{"formula": "NH2O⁻-mediated Si–N bond breaking in the SiF3-N(SiH3)2 cluster model of silicon nitride in water", "case": "3 further explicit waters, etchant at 1 mol/L, associative path", "xc": "ωB97M-V/C-PCM//B3LYP-D4", "remark": "this method missed its lab check; ωB97M-V's Si-N barriers are far below those from measured etch rates", "Gibbs energy barrier at 25 °C (largest rise from the reactants or any minimum reached first) [kJ/mol]": 54.7, "log10 of the Eyring rate per bond in s⁻¹ (25 °C, 1 mol/L of etchant)": 3.2}
{"formula": "a-In–Ga–Zn–O with cation ratio In:Ga:Zn = 1:4:1", "case": "O atom (of a hydroxyl; neighbours Ga at 1.93 Å (which has 4 O), Zn at 1.95 Å (4 O); H at 0.981 Å; 0.98 Å from the defect) at an O vacancy holding two H (charge +2; as one H on metal and a hydroxyl; the missing O was bonded to 2 Ga and 1 Zn; nearest metals Ga at 1.9 Å, Ga at 2.2 Å, Zn at 2.6 Å, Ga at 3.0 Å and Ga at 3.6 Å)", "xc": "LAK ΔSCF on r²SCAN geometries", "remark": "a learned potential made the glass; without the cell's charged background, about 0.2 eV higher per unit of positive charge", "core-level O 1s binding-energy shift (relative to its element's mean in the defect-free film) [eV]": 1.97}
{"formula": "BN", "sg": "F-43m", "case": "Ti on B's site, net spin 1 μB at charge 0 and 2 μB at charge -1", "xc": "DD-r²SCAN + one-dimensional multiphonon theory with HSE06 coupling", "remark": "such values missed their lab check badly, and real capture can be far faster", "direct multiphonon capture cross-section at 300 K (electron capture at charge 0) [cm²]": 4.6e-18}
{"formula": "gas-phase protolysis Pt(CH3)3Cp + CH3C(O)OH → Pt(CH3C(O)O)(CH3)2Cp + CH4", "xc": "PBE0-D3(BJ)//ωB97X-D3(BJ)", "remark": "the same calculation in ωB97M-V missed its lab check on transition metals' reaction enthalpies", "reaction enthalpy at 298 K [kJ/mol]": -13.9}
{"formula": "alpha-quartz silicon(IV) oxide", "case": "P substituting for Si complexed with Sn substituting for Si (PSi–SnSi), charge 0, C1 symmetry", "xc": "r2SCAN", "mean distance from P to 4 O neighbours (for the defect's P) [Å]": 1.534, "net spin moment [μB]": 1}
{"formula": "AB-type thermal Ru ALD on Ru(10-11) (A = Ru(EtPh)(chd), B = H2O)", "case": "doses: 10 Pa for 2 s then 100 Pa for 10 s, with 5 s purges, PhEt: ethylbenzene, chd: 1,3-cyclohexadiene", "xc": "a mean-field microkinetic model on r²SCAN+rVV10//rev-vdW-DF2 (worse than guessing on published processes)", "remark": "this model missed its lab check; the model has no sink for the precursor's carbon, so any that stays limits growth; no growth of Ru, with solid C favoured; that may be false, as this functional puts deposition too far uphill", "net Ru growth per cycle (100 °C) [atoms/nm²]": 0.0088, "net Ru growth per cycle (200 °C) [atoms/nm²]": 0.00}
{"formula": "amorphous In-Ga-Zn oxide (In:Ga:Zn = 10:1:1)", "case": "O atom (neighbours In at 2.14 Å (which has 5 O), In at 2.15 Å (5 O), In at 2.26 Å (6 O), In at 2.40 Å (5 O); 2.37 Å from the defect) at an O vacancy (charge +2; the missing O was bonded to 4 In; nearest metals In at 2.1 Å, In at 2.2 Å, In at 2.5 Å, In at 2.6 Å and Zn at 3.4 Å)", "xc": "LAK with a full core hole on r²SCAN geometries", "remark": "such values missed their lab check; a learned potential made the glass", "shift of the onset of the O K-edge absorption (relative to the same atom without the defect) [eV]": -0.54, "shift of the centroid of the O K-edge absorption (relative to the same atom without the defect) [eV]": -0.18}
{"formula": "zinc-blende SiGe", "sg": "F-43m", "case": "Co on Si's site, an ordered alloy, charge -1, spin 1, about Cs symmetry, nucleus: Si with 4 Ge at 2.39 to 2.41 Å, 3.93 Å from the atom with the most spin, mean of 4 alike", "xc": "DD-PBE0 on HSE06 geometries", "net spin on the atom (in its Voronoi cell) [electrons]": 0.023}
{"formula": "one Mn atom adsorbed on clean p(2×2)-reconstructed Si(100) with asymmetric dimers", "xc": "rev-vdW-DF2", "remark": "the same calculation in r2SCAN+rVV10 missed its lab check on barriers; the adatom is metastable, as it's lower once it enters or rearranges the surface; it may sink or react before it hops; probably depends on the cell's size; assumes that the spin changes freely along the path; functionals disagree on its spin", "hopping diffusion barrier in the easiest direction [eV]": 0.459, "hopping diffusion barrier in the second easiest direction [eV]": 0.462}
{"formula": "aluminium nitride", "case": "Ge substituting for Al complexed with H in an interstitial position (Ge_Al–H_i), charge +1, spin 1/2, about Cs symmetry, nucleus: Al with 4 N at 1.88 to 1.90 Å, 3.96 Å from the atom with the most spin", "xc": "HSE06", "remark": "this charge is never the stable one", "quadrupole coupling eQVzz/h of ²⁷Al [MHz]": 1.92, "field-gradient asymmetry η": 0.75, "net spin on the atom (in its Voronoi cell) [electrons]": 0.012, "net s spin on the atom (in its PAW sphere) [electrons]": 0.003, "net p spin on the atom (in its PAW sphere) [electrons]": 0.006, "net d spin on the atom (in its PAW sphere) [electrons]": 0.002}
{"formula": "a-In–Ga–Zn–O with cation ratio In:Ga:Zn = 1:3:6", "case": "O atom (bonded to 3 Ga; 3.90 Å from the defect) at interstitial H (charge +1; as a hydroxyl; nearest metals Zn at 2.3 Å, Zn at 2.4 Å, Zn at 2.5 Å, Ga at 2.8 Å and Zn at 2.8 Å)", "xc": "HSE06 on r²SCAN geometries", "remark": "such values missed their lab check; a learned potential made the glass", "quadrupole coupling C_Q of ¹⁷O [MHz]": 4.57}
{"formula": "Nb on Hf's site near the interface of amorphous HfO2 on amorphous SiO2", "case": "0.2 Å into the amorphous HfO2 from interface 2, at a site bonded to 7 O", "xc": "HSE06", "remark": "one site in one model; this method missed its lab check; includes rebonding", "vertical level above valence band of amorphous HfO2 (charge +1 to 0) [eV]": 4.30, "relaxation energy after the vertical transition (charge +1 to 0) [eV]": 1.19, "vertical level above valence band of amorphous HfO2 (charge 0 to +1) [eV]": 1.94, "relaxation energy after the vertical transition (charge 0 to +1) [eV]": 1.18, "mass-weighted displacement ΔQ between the charge states (+1/0) [amu^½ Å]": 4.2}
{"formula": "aminated monoclinic HfO2(001) with 3.8 × 10¹⁴ cm⁻² bridging NH2 and 3.8 × 10¹⁴ cm⁻² bridging OH", "case": "surface Hf atom (bonded to 6 O; 1.7 Å below the adsorbate-free surface's top heavy atom) beside intact adsorbed Cl2, coverage 0.95 per nm²", "xc": "r²SCAN+rVV10", "remark": "the surface is metastable, as it has a lower form; at best metastable, as a reacted form is lower; a bond of the surface opens", "shortest bond length Hf-O [Å]": 1.99, "longest bond length Hf-O [Å]": 2.23}
{"formula": "germanium", "case": "substitutional Al impurity complexed with a substitutional S impurity (AlGe–SGe), at the measured lattice, charge 0, spin 1/2, about C3v symmetry, nucleus: Ge with 4 Ge at 2.45 Å, 3.92 Å from the atom with the most spin, mean of 6 alike", "xc": "r²SCAN on HSE06 geometries", "remark": "the cell is far too small for this state; sensitive to the k-mesh", "net spin on the atom (in its Voronoi cell) [electrons]": 0.016}
{"formula": "rearranged form of bare C54-TiSi2(001), after adsorbing 0.6 S per nm²", "case": "1.57 nm² cell", "xc": "r²SCAN+rVV10", "remark": "a rebuilt layer, which a real surface needn't reach; from a provisional projection", "mean S-Ti ICOHP (added S bonded to 2 Si and 1 Ti) [eV]": -2.56, "mean S-Ti bond order ICOBI (added S bonded to 2 Si and 1 Ti)": 0.50, "mean S-Si ICOHP (added S bonded to 2 Si and 1 Ti) [eV]": -4.99, "mean S-Si bond order ICOBI (added S bonded to 2 Si and 1 Ti)": 0.72}
{"formula": "amorphous In-Ga-Zn oxide (In:Ga:Zn = 2:3:1)", "case": "Zn atom (bonded to 4 O; 2.97 Å from the defect) at an O vacancy (charge +2; the missing O was bonded to 2 In and 1 Ga; nearest metals In at 1.7 Å, Ga at 2.1 Å, In at 2.5 Å, Ga at 2.8 Å and Zn at 3.0 Å)", "xc": "HSE06 on r²SCAN geometries", "remark": "such values missed their lab check; a learned potential made the glass; includes a lasting rearrangement of the glass", "quadrupole coupling C_Q of ⁶⁷Zn [MHz]": 28.7}
{"formula": "2H-WS2 (space group P63/mmc) with Ru replacing 4.17% of the W atoms (7.7×10²⁰ cm⁻³)", "case": "bulk layered crystal, periodic array of neutral dopants, at the undoped r2SCAN+rVV10 lattice, site symmetry mm2, no spin-orbit coupling", "xc": "r²SCAN on r²SCAN+rVV10 geometries", "remark": "not checked against measurements; another form is close in energy, and other methods may prefer it; the valence band edge is ill-defined", "computed mean energy of the lowest impurity band in the gap (above the valence band edge) [eV]": 0.30, "computed bottom of the lowest impurity band in the gap (above the valence band edge) [eV]": 0.22, "computed top of the lowest impurity band in the gap (above the valence band edge) [eV]": 0.36, "filling of the lowest impurity band in the gap [%]": 100, "share on Ru of the lowest impurity band in the gap [%]": 22, "share on Ru's neighbors of the lowest impurity band in the gap [%]": 13}
{"formula": "reaction H2* → 2 H* on Ir(111) precovered with 2.5 Me-amd per nm²", "case": "1.61 nm² cell, Me-amd: N,N'-dimethylacetamidinate", "xc": "r²SCAN+rVV10//rev-vdW-DF2", "remark": "the same calculation in rev-vdW-DF2 missed its lab check on clean surfaces' barriers; the saddle is mainly another motion than the bond's breaking; the clean surface's cell may differ in width; the clean surface's value is doubtful", "energy of the transition state less that on the clean surface, both relative to the gas [eV]": 0.16}
{"formula": "isolated F adatom on Nb(100)", "xc": "r²SCAN+rVV10", "distance to the nearest Nb atom (at its lowest site) [Å]": 2.13, "height above the clean surface's outermost atom (at its lowest site) [Å]": 1.69, "Bader charge (at its lowest site) [e]": -0.78, "magnitude of its Hirshfeld spin moment (at its lowest site) [μB]": 0.00}
{"formula": "reaction Al(Me-amd)(CH3)2* → Al(CH3)2* + Me-amd* on Co(0001)", "case": "Me-amd: N,N'-dimethylacetamidinate", "xc": "harmonic transition-state theory on RPBE//rev-vdW-DF2", "log10 of the backward rate constant in s⁻¹ (300 °C, per site at unit coverages)": 10.2, "log10 of the reaction probability per collision from the gas (300 °C)": -15.3}
{"formula": "F adatom on Si-precovered tetragonal WSi2(112) (Si termination plus 14.5 Si adatoms/nm²)", "case": "1.24 nm² cell", "xc": "rev-vdW-DF2", "remark": "the surface itself rearranges; the search may have missed a lower arrangement of the layer", "shortest bond from adsorbate F to surface Si [Å]": 1.63}
{"formula": "O dangling bond backed by one Si near the amorphous SiO2/monolayer MoS2 interface", "case": "1.1 Å into the amorphous SiO2 from interface 1", "xc": "TASK", "remark": "one site in one model; one charge is only metastable; the same calculation in HSE06 missed its lab check", "transition level above valence band of monolayer MoS2 (0/-1) [eV]": -0.53}
{"formula": "bare rutile GeO2(110)", "case": "ordered monolayer of the phosphonic acid C4H11O3P (R-PO(OH)2 → RPO3H* + H*, R = butyl, H* on a surface anion), 2.8 molecules per nm², 1 per cell", "xc": "r²SCAN+rVV10 on rev-vdW-DF2 geometries", "remark": "not checked against measurements; sensitive to the slab's thickness", "reaction energy per molecule (from the uncoated surface and the gas, negative if favourable) [eV]": -3.70}
{"formula": "N_O defect near the interface between amorphous Al2O3 and the amorphous In3GaZn2O8 beneath it", "case": "0.1 Å into the amorphous In3GaZn2O8 from interface 1", "xc": "HSE06", "remark": "one site in one model; a metastable level; the glass itself may hold the carrier; this method missed its lab check", "transition level above valence band of amorphous In3GaZn2O8 (+1/0) [eV]": 1.54, "transition level above valence band of amorphous In3GaZn2O8 (0/-1) [eV]": 1.62}
{"formula": "AlH2(CH2CHCH2) adsorbed on Al-terminated Ni2Al3(10-11)", "xc": "detailed balance with unit sticking on optB88-vdW//rev-vdW-DF2", "remark": "the same calculation in rev-vdW-DF2 missed its lab check on binding energies", "log10 of the desorption rate constant in s⁻¹ (200 °C)": -8.5, "log10 of the desorption rate constant in s⁻¹ (300 °C)": -3.7, "log10 of the desorption rate constant in s⁻¹ (400 °C)": -0.3}
{"formula": "reaction Rh(CH2CHCHCH)(Cp)* → Rh(Cp)* + CH2CHCHCH* on Rh(100)", "xc": "RPBE//rev-vdW-DF2", "remark": "this method puts whole depositions too far uphill; an adsorbate's ring lies on the surface, and has nearly left its metal", "reaction energy (each species adsorbed separately) [eV]": -0.90}
{"formula": "beta-Si3N4 (0001) (clean surface)", "case": "C atom (bonded to 2 F and 2 C; C-F 1.33 Å, C-C 1.57 to 1.58 Å; one of 3 alike) of intact adsorbed octafluorocyclobutane, coverage 0.67 per nm²", "xc": "PBEsol ΔSCF on r²SCAN+rVV10 geometries", "remark": "its lab check passed, but had no case like this; the surface is metastable, as it has a lower form; at best metastable, as a reacted form is lower; less sure, as electrons probably drifted into a level that the hole pulls down", "core-level C 1s binding energy (from the vacuum level of the adsorbate-free surface, calibrated to one measured line) [eV]": 296.70}
{"formula": "TiN", "sg": "Fm-3m", "case": "dissolved Sb, rich limits set by the pure elements or spontaneous vacancies, ignoring other compounds", "xc": "optB86b-vdW on r²SCAN geometries", "remark": "the same calculation in r2SCAN missed its lab check", "equilibrium activation energy of diffusion by Ti vacancies, from its most stable site (Ti-rich) [eV]": 5.87, "equilibrium activation energy of diffusion by N vacancies, from its most stable site (Ti-rich) [eV]": 3.53, "equilibrium activation energy of diffusion by Ti vacancies, from its most stable site (N-rich) [eV]": 3.36, "equilibrium activation energy of diffusion by N vacancies, from its most stable site (N-rich) [eV]": 11.07}
{"formula": "Hf(HCl)Cp(NH) adsorbed on Hf/N-terminated HfN(100)", "xc": "RPBE//rev-vdW-DF2", "remark": "the same calculation in rev-vdW-DF2 missed its lab check; some starts fell apart, so it may be short-lived", "formation energy (against Hf(s), CH4(g), HCl(g), NH3(g) and H2(g)) [eV]": 5.78}
{"formula": "amorphous Ga-Zn oxide (Ga:Zn = 2:1)", "case": "O atom (bonded to 2 Ga and 1 Zn; 2.77 Å from the defect) at an O vacancy (charge +2; the missing O was bonded to 2 Ga and 1 Zn; nearest metals Ga at 1.9 Å, Ga at 2.2 Å, Zn at 2.5 Å, Ga at 3.4 Å and Ga at 3.5 Å)", "xc": "r2SCAN", "remark": "not checked against measurements; a learned potential made the glass; without the cell's charged background, about 0.2 eV higher per unit of positive charge; with the core hole its sign may differ", "initial-state O 1s binding-energy shift (relative to its element's mean in the defect-free film) [eV]": 0.18, "initial-state O 1s binding-energy shift (relative to the same atom without the defect) [eV]": 0.43}
{"formula": "wurtzite ZnO", "sg": "P63mc", "case": "Pt migration by the interstitial mechanism, path: the lowest for long-range travel within one plane, charge 0", "xc": "r2SCAN", "remark": "a rival form or path lies close; not checked against measurements", "lowest principal value of the saddle's elastic dipole less the ground state's orientation average (positive if it expands the crystal) [eV]": -3.1, "middle principal value of the saddle's elastic dipole less the ground state's orientation average (positive if it expands the crystal) [eV]": -0.2, "highest principal value of the saddle's elastic dipole less the ground state's orientation average (positive if it expands the crystal) [eV]": 3.1}
{"formula": "Σ27 (115)[1-10] symmetric tilt GB in fcc Cu containing Mo", "case": "substituting for Cu, 1.0 solute atoms per nm²", "xc": "LDA + Landauer transport", "remark": "the same calculation in r2SCAN missed its lab check on pure metals' clean boundaries; may depend on the cell's size; what a magnetic solute adds depends strongly on the functional; the functionals differ on the solute's moment; may not be converged; the boundary changed form in its last relaxation; its magnetic state is unsure", "specific resistance added to the clean boundary's [fΩ m²]": 0.301, "specific resistance [fΩ m²]": 0.419, "mean electron reflection probability [%]": 32.2, "Landauer conductance per area [×10¹⁵ S/m²]": 0.7681}